DFT results

HgAlS2 (P-1) / r2SCAN+rVV10 / lowest optical phonon frequency ω_opt(Γ) 24 cm^-1 / highest zone-centre phonon wavenumber with the longitudinal-optical (LO) correction 510 cm^-1
Rb2HgTe2 (Ibam) / r2SCAN+rVV10 / lowest optical phonon frequency ω_opt(Γ) 39 cm^-1 / highest zone-centre phonon wavenumber with the longitudinal-optical (LO) correction 134 cm^-1
CsAuS2 (P4/mbm) / r2SCAN+rVV10 / lowest optical phonon frequency ω_opt(Γ) 23 cm^-1 / highest zone-centre phonon wavenumber with the longitudinal-optical (LO) correction 357 cm^-1
NaSn2Br5 (C2/c) / r2SCAN+rVV10 / lowest optical phonon frequency ω_opt(Γ) 10 cm^-1 / highest zone-centre phonon wavenumber with the longitudinal-optical (LO) correction 206 cm^-1 / average frequency of the IR-active modes 29 cm^-1
CdSn2Br6 (C2/m) / r2SCAN+rVV10 / lowest optical phonon frequency ω_opt(Γ) 27 cm^-1 / highest zone-centre phonon wavenumber with the longitudinal-optical (LO) correction 179 cm^-1 / average frequency of the IR-active modes 42 cm^-1
BiAsTe2S (P3m1) / r2SCAN+D4 / lowest optical phonon frequency ω_opt(Γ) 46 cm^-1 / highest zone-centre phonon wavenumber with the longitudinal-optical (LO) correction 243 cm^-1 / average frequency of the IR-active modes 62 cm^-1
Al2TeS4 (I4/m) / r2SCAN+rVV10 / lowest optical phonon frequency ω_opt(Γ) 116 cm^-1 / highest zone-centre phonon wavenumber with the longitudinal-optical (LO) correction 510 cm^-1
Na4CdAs2 (R-3m) / r2SCAN+rVV10 / lowest optical phonon frequency ω_opt(Γ) 37 cm^-1 / highest zone-centre phonon wavenumber with the longitudinal-optical (LO) correction 282 cm^-1
BaP3 (C2/m) / r2SCAN+rVV10 / lowest optical phonon frequency ω_opt(Γ) 68 cm^-1 / highest zone-centre phonon wavenumber with the longitudinal-optical (LO) correction 450 cm^-1
SrNiH3 (Pm-3m) / DFT-r2SCAN / lowest optical phonon frequency ω_opt(Γ) 157 cm^-1 / highest Γ-point phonon frequency without LO–TO splitting 1056 cm^-1
LiBeF3 (P-421c) / r2SCAN+rVV10 / lowest optical phonon frequency ω_opt(Γ) 32 cm^-1 / highest zone-centre phonon wavenumber with the longitudinal-optical (LO) correction 972 cm^-1
Na2HfO3 (C2/m) / r2SCAN+rVV10 / lowest optical phonon frequency ω_opt(Γ) 99 cm^-1 / highest zone-centre phonon wavenumber with the longitudinal-optical (LO) correction 643 cm^-1
KAlO2 (Ima2) / r2SCAN+rVV10 / lowest optical phonon frequency ω_opt(Γ) -77 cm^-1 / highest zone-centre phonon wavenumber with the longitudinal-optical (LO) correction 966 cm^-1
RbPd2Se3 (R-3m) / r2SCAN+rVV10 / lowest optical phonon frequency ω_opt(Γ) 46 cm^-1 / highest zone-centre phonon wavenumber with the longitudinal-optical (LO) correction 250 cm^-1
KAlPo2 (I4/mcm) / r2SCAN+rVV10 / lowest optical phonon frequency ω_opt(Γ) 46 cm^-1 / highest zone-centre phonon wavenumber with the longitudinal-optical (LO) correction 310 cm^-1
NaIrS2 (P-3m1) / r2SCAN+rVV10 / lowest optical phonon frequency ω_opt(Γ) 131 cm^-1 / highest zone-centre phonon wavenumber with the longitudinal-optical (LO) correction 349 cm^-1
cinnabar-type HgSe / r2SCAN+D4 / lowest optical phonon frequency ω_opt(Γ) 30 cm^-1 / highest zone-centre phonon wavenumber with the longitudinal-optical (LO) correction 235 cm^-1
CsBi2ClF6 (Imm2) / r2SCAN+rVV10 / lowest optical phonon frequency ω_opt(Γ) 35 cm^-1 / highest zone-centre phonon wavenumber with the longitudinal-optical (LO) correction 491 cm^-1 / average frequency of the IR-active modes 112 cm^-1
2H-WSe2 (P63/mmc) / r2SCAN+rVV10 / lowest optical phonon frequency ω_opt(Γ) 22 cm^-1 / highest zone-centre phonon wavenumber with the longitudinal-optical (LO) correction 310 cm^-1 / average frequency of the IR-active modes 252 cm^-1
BiThO3(IO3) (Pca21) / r2SCAN+D4 / lowest optical phonon frequency ω_opt(Γ) 19 cm^-1 / highest zone-centre phonon wavenumber with the longitudinal-optical (LO) correction 781 cm^-1 / lowest principal static relative permittivity 18.33
rock salt PbPo / r2SCAN+rVV10 / lowest optical phonon frequency ω_opt(Γ) 19 cm^-1 / highest zone-centre phonon wavenumber with the longitudinal-optical (LO) correction 93 cm^-1
Li2SnSe3 (Cc) / r2SCAN+rVV10 / lowest optical phonon frequency ω_opt(Γ) 43 cm^-1 / highest zone-centre phonon wavenumber with the longitudinal-optical (LO) correction 398 cm^-1
Rb2TeI2Cl4 (I4/m) / r2SCAN+rVV10 / lowest optical phonon frequency ω_opt(Γ) 31 cm^-1 / highest zone-centre phonon wavenumber with the longitudinal-optical (LO) correction 277 cm^-1
Cs2NaAl3F12 (R-3m) / r2SCAN+rVV10 / lowest optical phonon frequency ω_opt(Γ) 45 cm^-1 / highest zone-centre phonon wavenumber with the longitudinal-optical (LO) correction 781 cm^-1